First-principles data

We ran HSE06 on interstitial O in YAl3N4 (Cm) (an ordered alloy, with the pure elements as reservoirs) (remark: a lower state may be missing; not converged with the cell's size; not checked against measurements) and found that its E_form at the VBM (q = +2) is -2.40 eV.
We ran r²SCAN+rVV10 with HSE06 band edges on a nitrogen dopant on an antimony site in tetragonal Al2SbAs (P-4m2) (atomically ordered alloy, growth limit most favourable to defect formation, nitrogen and antimony chemical potentials of -2.87 and 0 eV, respectively, measured from the elements) (remark: not checked against measurements) and found that its E_form at the VBM (q = 0) is 2.50 eV, its E_form at the VBM (q = -1) is 3.96 eV, its E_form at the VBM (q = -2) is 5.68 eV and its formation energy with the Fermi level at midgap is 2.50 eV.
We ran r²SCAN with HSE06 band edges on B on Zr's site in PbZrO3 (Pbam) (in the growth that favours it most, with chemical potentials relative to the elements of -5.11 eV for B and -9.04 eV for Zr) (remark: an unsure finite-size correction; not checked against measurements) and found that its E_form at the VBM (q = -5) is 17.29 eV.
When an argon interstitial defect in hexagonal GeO2 (μ_i = μ_i(pure element) for every species) is calculated with HSE06 (remark: a lower state may be missing; the guest may have taken a host atom's site; not checked against measurements), the E_form at the VBM (q = +2) is 0.50 eV.